{"compound": "Sb2Se3", "space_group": "P21/m", "system": "(10-1) surface, ending in Se over SbSe2", "method": "r2SCAN+rVV10", "half the trace of the surface stress tensor (tensile positive) [N/m]": 0.1}
{"compound": "RbVF4·2H2O(100) slab", "space_group": "No. 15", "system": "top layer half a plane of Rb, then H", "method": "r2SCAN+U", "half the trace of the surface stress tensor (tensile positive) [N/m]": 0.4}
{"compound": "ZrMo2O8", "space_group": "C2/m", "system": "(001) surface, ending in O over Mo", "method": "r2SCAN+rVV10", "half the trace of the surface stress tensor (tensile positive) [N/m]": 0.0}
{"compound": "In2Ba2O5(010) slab", "space_group": "No. 25", "system": "top layer half a plane of InO2, then Ba", "method": "r²SCAN", "half the trace of the surface stress tensor (tensile positive) [N/m]": 1.8}
{"compound": "Nb3CuO8(001) slab", "space_group": "No. 14", "system": "top layer O, then O", "method": "r²SCAN", "half the trace of the surface stress tensor (tensile positive) [N/m]": -0.9}
{"compound": "TbH3", "space_group": "P-3c1", "system": "(10-10) surface, ending in H over TbH2", "method": "r²SCAN", "half the trace of the surface stress tensor (tensile positive) [N/m]": 0.2}
{"compound": "telluropalladinite (Pd9Te4)", "system": "(110) facet, top layer 3 Pd, then Pd", "method": "r²SCAN", "half the trace of the surface stress tensor (tensile positive) [N/m]": 1.3}
{"compound": "CrRh2Se4", "space_group": "C2/m", "system": "(001) surface, ending in half a plane of Se over half a plane of Cr, half a plane of Se and Rh", "method": "r²SCAN", "half the trace of the surface stress tensor (tensile positive) [N/m]": 0.7}
{"compound": "Al8Mn4Zr(110) slab", "space_group": "No. 139", "system": "top layer half a plane of Mn, then 2 Al", "method": "r²SCAN", "half the trace of the surface stress tensor (tensile positive) [N/m]": 1.2}
{"compound": "Al2Ba3Ge2(011) slab", "space_group": "No. 71", "system": "top layer half a plane of Ba, then Ba and Ge", "method": "r²SCAN", "half the trace of the surface stress tensor (tensile positive) [N/m]": 0.7}
{"compound": "TaZrBa2O6(110) slab", "space_group": "No. 225", "system": "top layer half a plane of O, then Ba2ZrTaO2", "method": "r²SCAN", "half the trace of the surface stress tensor (tensile positive) [N/m]": 0.7}
{"compound": "Cu2DyGe2(001) slab", "space_group": "No. 139", "system": "top layer half a plane of Dy, then Ge", "method": "r²SCAN", "half the trace of the surface stress tensor (tensile positive) [N/m]": 0.5}
{"compound": "AgYBaO3(100) slab", "space_group": "No. 11", "system": "top layer Ba, then O", "method": "r²SCAN", "half the trace of the surface stress tensor (tensile positive) [N/m]": 0.1}
{"compound": "UTeS(001) slab", "space_group": "No. 62", "system": "top layer Te, then U", "method": "r²SCAN", "half the trace of the surface stress tensor (tensile positive) [N/m]": -0.4}
{"compound": "V2Ti3O9(11-4) slab", "space_group": "No. 15", "system": "top layer 2 O (out of Ti2O9), then Ti2O7 (out of Ti2O9) and Ti2V4", "method": "r2SCAN+U", "half the trace of the surface stress tensor (tensile positive) [N/m]": 0.4}
{"compound": "TaAlSr4O8(010) slab", "space_group": "No. 65", "system": "top layer Sr2O2, then AlTaO4", "method": "r²SCAN", "half the trace of the surface stress tensor (tensile positive) [N/m]": 1.7}